1. GaAlSb2 (P-4m2), Ti on Ga's site, an ordered alloy: HSE06 hybrid DFT Ti–Sb nearest-neighbour bond length for charge 0 2.72 Å, Ti off-site displacement, q = 0 0.04 Å, Ti–Sb nearest-neighbour bond length for charge -1 2.74 Å, Ti off-site displacement, q = -1 0.01 Å